Simulation summary

formula	symmetry	case	theory	result
Sn2SSe3	P3m1	-	LDA	density of states within about 0.2 eV of the Fermi energy 0.470 states/eV per atom
Ti4AuAsO2	P-6m2, #187	-	revTPSS	density of states within about 0.2 eV of the Fermi energy 0.463 states/eV per atom
HfTiRhCu3	P4mm	-	PBEsol	density of states within about 0.2 eV of the Fermi energy 0.603 states/eV per atom; spin polarisation of the electronic states near the Fermi level 7.94 %; largest local spin magnetic moment μ_spin 0.081 Bohr magnetons
Pd3Pt2Ni3	R3m, #160	under 8 GPa pressure	PBEsol	density of states within about 0.2 eV of the Fermi energy 1.536 states/eV per atom; spin polarisation of the electronic states near the Fermi level -52.38 %; largest local spin magnetic moment μ_spin 0.816 Bohr magnetons
TaRh	R-3m	-	r²SCAN-L	density of states within about 0.2 eV of the Fermi energy 1.255 states/eV per atom; mean Fermi speed 4.350 10⁵ m/s
Pd4NiAuSn2	Pmmm, #47	at the lattice parameters of Pd4NiCuSn2	PBEsol	density of states within about 0.2 eV of the Fermi energy 0.387 states/eV per atom
Co4Pt3Ni	Immm, #71	-	r2SCAN	density of states within about 0.2 eV of the Fermi energy 0.737 states/eV per atom; spin polarisation of the electronic states near the Fermi level -70.41 %; largest local spin magnetic moment μ_spin 2.077 Bohr magnetons
HfTiN	P4/nmm, #129	at the lattice parameters of HfCrN	r2SCAN	density of states within about 0.2 eV of the Fermi energy 0.688 states/eV per atom; elastic constant C11 480.0 GPa; elastic constant C12 343.1 GPa; elastic constant C13 190.6 GPa; elastic constant C44 158.6 GPa